formula & symmetry & system & functional & calculated band gap [eV] \\
\hline
ordered KHgAs0.5Sb0.5 (11-20) & P3m1 & 9.3-Å-thick slab & r²SCAN+D4 & 1.05 \\